Within r2SCAN+SOC, a neutral Sn vacancy in CaZnSn [F-43m] (24-atom cell, from the pure elements) is found to have an E_f of 2.85 eV.

Within r2SCAN meta-GGA, a neutral Mg interstitial in Mg2Sc2Cu [I4/mmm, #139] (25-site supercell, all Δμ = 0 relative to the elemental phases) is found to have an E_f of 2.14 eV.

A neutral Ru interstitial in BaRuSbO6 [P312] (27-atom cell, from the pure elements) was studied in HSE06 hybrid DFT (remark: doubtful: it includes the strain energy of another functional's geometry), where its E_f equals 1.67 eV.

Within r2SCAN meta-GGA, the neutral Mo vacancy (next to 6 S) in a sheet of Mo3S5Te (27-site supercell, all Δμ = 0 relative to the elemental phases) (remark: doubtful: it includes the strain energy of another functional's geometry) is found to have an E_f of 7.21 eV.

Within MACE-MPA-0 (machine-learned potential), a neutral O interstitial in Pt3Ag [C2/m] (36-atom cell, Ag-rich) is found to have an E_f of 1.06 eV.

The neutral Mg vacancy (site 4 of 4) in Mg7In4Sn [P-3m1, #164] (48-site supercell, all Δμ = 0 relative to the elemental phases) was studied in r2SCAN+D3(BJ) (remark: doubtful), where its E_f equals 0.97 eV.

The neutral Sc vacancy (site 2 of 3) in Sc5SiTe5 [P-1, #2] (33-site supercell, all Δμ = 0 relative to the elemental phases) was studied in HSE06 hybrid DFT (remark: doubtful: it includes the strain energy of another functional's geometry), where its E_f equals 3.01 eV.

The neutral Zr vacancy in Zr2Ru3PdSi3 [Amm2, #38] (36-site supercell, all Δμ = 0 relative to the elemental phases) was studied in PET-OMat-S (machine-learned potential), where its E_f equals 3.50 eV.

Within HSE06 hybrid DFT, a neutral Ge-on-Si antisite (site 5 of 10) in SnGeSi10 [P3m1, #156] (48-site supercell, all Δμ = 0 relative to the elemental phases) (remark: doubtful: it includes the strain energy of another functional's geometry) is found to have an E_f of 0.00 eV.

A neutral B interstitial defect in Sr3Zn8Ga3 [C2/m, #12] (28-site supercell, all Δμ = 0 relative to the elemental phases) was studied in WC (remark: doubtful: it includes the strain energy of another functional's geometry), where its E_f equals 0.08 eV.

Within r2SCAN meta-GGA, the neutral Pd vacancy (site 3 of 4) in Hf2Pd9Bi [P4/mmm, #123] (24-site supercell, all Δμ = 0 relative to the elemental phases) is found to have an E_f of 2.26 eV.

The neutral Te vacancy (site 5 of 6) in ordered MoS0.25Se0.25Te1.5 [Cm, #8] (24-site supercell, all Δμ = 0 relative to the elemental phases) was studied in rVV10, where its E_f equals 2.38 eV.

Within HSE06 hybrid DFT, a neutral Si-on-Sn antisite in SnGe5Si2 [Pm] (32-atom cell, from the pure elements) (remark: doubtful: it includes the strain energy of another functional's geometry) is found to have an E_f of -0.37 eV.

Within r2SCAN+D3(BJ), the neutral Sb vacancy (site 5 of 5) in ordered In0.5Ga0.5As0.375Sb0.625 [Pmm2, #25] (32-site supercell, all Δμ = 0 relative to the elemental phases) (remark: doubtful) is found to have an E_f of 2.57 eV.

The neutral N vacancy (site 5 of 5) in Ta2W4CN5 [P3m1, #156] (48-site supercell, all Δμ = 0 relative to the elemental phases) was studied in r2SCAN meta-GGA, where its E_f equals 3.60 eV.

Within WC, the neutral Zn vacancy in ordered Mg0.5Zn0.5Al2O4 [R3m, #160] (56-site supercell, all Δμ = 0 relative to the elemental phases) (remark: doubtful: it includes the strain energy of another functional's geometry) is found to have an E_f of 5.10 eV.

The neutral Ba vacancy (next to 10 Ba and 2 La) in Ba8La [I4/mmm, #139] (lanthanum-rich, 27 atoms/cell) was studied in r2SCAN meta-GGA, where its E_f equals 0.93 eV.

Within r2SCAN+D3(BJ)+SOC, a neutral Cu interstitial defect in ordered Mg0.4Cd0.4Zn0.2Te [Cm, #8] (40-site supercell, all Δμ = 0 relative to the elemental phases) (remark: doubtful: it includes the strain energy of another functional's geometry) is found to have an E_f of 2.13 eV.

Within rVV10, the neutral S vacancy (site 4 of 7) in TaW3S7Te [P1, #1] (24-site supercell, all Δμ = 0 relative to the elemental phases) (remark: doubtful: it relaxed to a cell whose proportions differ from the given one's by over 8%) is found to have an E_f of 3.25 eV.

Within HSE06 hybrid DFT, the neutral Y vacancy (site 1 of 2) in YAgAl [P-6m2, #187] (36-site supercell, all Δμ = 0 relative to the elemental phases) (remark: doubtful: it includes the strain energy of another functional's geometry) is found to have an E_f of 3.16 eV.

Within PET-OMat-S (machine-learned potential), the neutral Y vacancy (site 2 of 5) in LaY14Zr [P4/mmm, #123] (32-site supercell, all Δμ = 0 relative to the elemental phases) is found to have an E_f of 1.74 eV.

Within r2SCAN+rVV10, the neutral Ga vacancy in FeNi6Ga [P4/mmm, #123] (32-site supercell, all Δμ = 0 relative to the elemental phases) is found to have an E_f of 3.00 eV.

The neutral H vacancy in cubic antiperovskite Na3TeH (40-site supercell, all Δμ = 0 relative to the elemental phases) was studied in DFT-LDA (remark: doubtful), where its E_f equals 1.37 eV.

A neutral B vacancy in FeIrB [Fdd2] (24-atom cell, from the pure elements) was studied in r2SCAN+rVV10 (remark: doubtful: it includes the strain energy of another functional's geometry), where its E_f equals 1.60 eV.

Within HSE06 hybrid DFT, the neutral Sb vacancy (site 2 of 6) in ordered In0.875Ga0.125Sb [Pmm2, #25] (32-site supercell, all Δμ = 0 relative to the elemental phases) (remark: doubtful: it includes the strain energy of another functional's geometry) is found to have an E_f of 2.77 eV.

Within HSE06 hybrid DFT, a neutral Al-on-Sc antisite (site 2 of 2) in Sc3InAl2N6 [P-3m1, #164] (48-site supercell, all Δμ = 0 relative to the elemental phases) (remark: doubtful: it includes the strain energy of another functional's geometry) is found to have an E_f of 2.10 eV.

A neutral Al-on-Zn antisite in ZnCrAlS4 [Imma] (28-atom cell, from the pure elements) was studied in vdW-DF-cx (remark: doubtful: it includes the strain energy of another functional's geometry), where its E_f equals -0.12 eV.

Within r2SCAN+rVV10, the neutral Ge vacancy in Fe2Co3Ge [P-3m1, #164] (36-site supercell, all Δμ = 0 relative to the elemental phases) (remark: doubtful: it includes the strain energy of another functional's geometry) is found to have an E_f of 2.84 eV.

Within HSE06 hybrid DFT, a neutral W-on-S antisite (site 5 of 7) in W3MoS7Se [Pm] (24-atom cell, from the pure elements) (remark: doubtful: it includes the strain energy of another functional's geometry) is found to have an E_f of 6.46 eV.

A neutral Hf vacancy in HfPdSi [Pnma] (24-atom cell, from the pure elements) was studied in r2SCAN meta-GGA, where its E_f equals 4.03 eV.

A neutral Pd-on-Ni antisite in Pd3Ni [P4/mmm] (32-atom cell, Pd-rich) was studied in PET-OMat-S (machine-learned potential), where its E_f equals 0.19 eV.

A neutral Ru vacancy in Ba3Ru4Ga4 [I-42m] (33-atom cell, from the pure elements) was studied in MACE-MPA-0 (machine-learned potential), where its E_f equals -0.08 eV.